the aqueous cleavage of the Si-O bond of Si(OSiH3)2F-OSiH3 (a cluster model of SiO2) by water (helped by F⁻), 3 further explicit waters, etchant at 1 mol/L, associative path; ωB97M-V/SMD//B3LYP-D4 (remark: this method missed its lab check); free energy ΔG of the fourth reaction intermediate referenced to infinitely separated reactants (adduct, 25 °C) 39.6 kJ/mol; TS4 Gibbs energy ΔG referenced to the separate reactants at 25 °C (Si–O bond rupture) 46.3 kJ/mol
the aqueous cleavage of the Si-O bond of Si(NH2)2(OH)-OSiH3 (a cluster model of silicon oxynitride) by water (helped by H3PO4), 3 further explicit waters, etchant at 1 mol/L, associative path; r²SCAN-D4/SMD//B3LYP-D4 (remark: this method missed its lab check); free energy ΔG of the fourth reaction intermediate referenced to infinitely separated reactants (adduct, 25 °C) -65.9 kJ/mol